Computed values

crystal & symmetry & case & functional & V/N [Å^3/atom] \\
\hline
Al2 O6 Sr3 & I4/mmm, #139 & under biaxial strain of +1.6% in the (001) plane & r²SCAN & 13.2 \\
Ge4 Ti1 W1 & F222, #22 & - & r2SCAN+SOC & 15.5 \\
ordered Rb$_{0.5}$K$_{0.5}$NaSe$_{0.75}$S$_{0.25}$ & I4mm, #107 & - & r²SCAN & 29.3 \\
Br1 Ca2 H2 I1 & P4mm, #99 & - & r²SCAN & 22.3 \\
C1 Mo1 N1 Ti1 & P2/m, #10 & - & r²SCAN & 9.9 \\
Ba2 O6 Pb1 Sn1 & C2/m, #12 & - & PET-MAD-S 1.6+D3(BJ) (machine-learned potential) & 14.9 \\
C1 Ge2 Si7 & R3m, #160 & - & PET-OMat-S (machine-learned potential) & 18.9 \\
Bi1 Cd1 Li1 & F$\bar{4}$3m, #216 & - & LDA & 25.1 \\